First-principles data

DFT (r2SCAN) gives Zr4GaGe3 (space group Pm) a states at the Fermi level of 0.42 per eV per atom.

DFT (r2SCAN) gives Fe7Co (space group Immm) a states at the Fermi level of 0.58 per eV per atom.

DFT (r2SCAN) predicts that Ti10CuSn7 (space group P-31m) has a states at the Fermi level of 0.67 per eV per atom.

DFT (r2SCAN) predicts that BaCaAu (space group P21/c) has a states at the Fermi level of 0.72 per eV per atom.

DFT (r2SCAN) gives Ti5ZnAl2 (space group I4/mmm) a states at the Fermi level of 0.97 per eV per atom.

DFT (r2SCAN) predicts that Ni6GaSb (space group P4/mmm) has a states at the Fermi level of 0.61 per eV per atom.

DFT (r2SCAN) gives Sc2CuAuSn2 (space group Pm) a states at the Fermi level of 0.098 per eV per atom.

DFT (r2SCAN) gives Pt9Cu2Ag (space group P4/mmm) a states at the Fermi level of 0.76 per eV per atom.

DFT (r2SCAN) predicts that YRu4Si2 (space group P42/mnm) has a states at the Fermi level of 0.76 per eV per atom.

DFT (r2SCAN) predicts that Ta6FeGa2 (space group P-62m) has a states at the Fermi level of 0.45 per eV per atom.

DFT (r2SCAN) gives CoNi14As (space group Amm2) a states at the Fermi level of 1.07 per eV per atom.

DFT (r2SCAN) predicts that La2Pt4AlGe3 (space group P-4m2) has a states at the Fermi level of 0.52 per eV per atom.